First-principles data

HSE06 on r2SCAN geometries gives a Zn atom (bonded to 4 O; 3.16 Å from the defect) at interstitial H (charge -1; as a hydroxyl; nearest metals Zn at 2.4 Å, Ga at 2.5 Å, Ga at 2.5 Å, In at 2.7 Å and Zn at 3.2 Å) in InGaZnO4 (amorphous) (remark: such values missed their lab check; a learned potential made the glass; metals trap two of the electrons, and in HSE06 such forms are almost never as stable as charge +1; includes a lasting rearrangement of the glass) a nuclear quadrupole coupling constant C_Q of ⁶⁷Zn of -34.7 MHz.